Simulation summary

vdW-DF-cx predicts that CuZnTaSe$_4$ [No. 23] has an E$_{exf}$ of 18.5 meV Å⁻².
r2SCAN meta-GGA gives Mn$_2$FeSb [No. 63] a net spin moment of 2.5 μB/atom.
r2SCAN+rVV10 predicts that Cs$_2$CaSc$_2$S$_5$ [No. 160] has a ΔH$_f$ of -2.0 eV per atom.
r2SCANh predicts that Ba$_2$NdBiO$_6$ [No. 12] has a volume per atom of 17 Å³ per atom.